crystal, symmetry, functional, result
Zn2SnSiSbP3, P1, PBEsol, heat of formation -0.15 eV per atom
SrAl2Te4, "I422, tetragonal", r2SCAN, calculated band gap Eg 1.93 eV